Simulation summary

EtSH adsorbed on Si(100)-(2×1), with one F on each dimer atom (adsorbed without dissociation, 0.85/nm²) was studied in r²SCAN+rVV10, where its minimum non-bonding separation of adsorbate S from surface Si equals 3.58 Å. Within r²SCAN+rVV10, H2S on α-quartz SiO2(0001) with 9.7 F per nm² (adsorbed without dissociation, 0.70/nm²) is found to have a minimum non-bonding separation of adsorbate S from surface Si of 3.58 Å and a largest change in S–H bond distance upon adsorption of 0.001 Å.